Simulation summary

When orthorhombic GaAsSe [Pnma] is calculated with r2SCAN meta-GGA, the bulk modulus is 29 GPa.
When tetragonal Ti2AuGa intermetallic [I-4m2] is calculated with r2SCAN meta-GGA, the cell volume per atom is 16.4 Å^3/atom.
When monoclinic B14Se5 [Cm] is calculated with r²SCAN+rVV10, the cell volume per atom is 12.9 Å^3/atom.
We ran r²SCAN+rVV10 on trigonal aluminum tin nitride (Al2Sn3N4) [P-3m1] (remark: the magnetic order is undecided) and found that its total magnetic moment per atom is 0.02 μB per atom.